crystal	system	functional	⁸⁷Sr quadrupole coupling e²Qq/h [MHz]	η	Voronoi spin population of the atom [electrons]	atomic s spin population ρs (PAW sphere) [electrons]	p contribution to the site's PAW-sphere spin magnetisation [electrons]	d-orbital spin population in the atom's PAW sphere [electrons]
m-HfO2	Sr replacing Hf complexed with Zr replacing Hf, charge -1, spin 1/2, about C1 symmetry, nucleus: Sr with 7 O at 2.28 to 2.48 Å, part of the defect, 2.37 Å from the atom with the most spin	DFT-HSE06	77.8	0.84	0.018	0.007	0.011	0.009